According to optB88-vdW//r2SCAN+rVV10, the reaction CH3O3S* → CH3O2S* + O* at a full inhibitor layer of methanesulfonic acid (bound by MeSO3H → CH3SO3* + ½ H2; 5.7 per nm²) on bare (0001) face of ruthenium (surface cell area 1.57 nm²) (remark: r2SCAN+rVV10 missed its lab check on layers' densities and losses) has an activation energy barrier of 1.47 eV. At the DD-r2SCAN level, the point defect Be$_{\mathrm{Si}}$ in alpha-quartz silicon(IV) oxide (overall spin moment 0 μB when the defect charge is 0, 1 μB when it is -1) (remark: the spin is unsure) shows a configuration coordinate displacement ΔQ for the 0/-1 transition of 10.27 amu^½ Å and a maximum ionic displacement between the 0 and -1 charge states of 1.14 Å.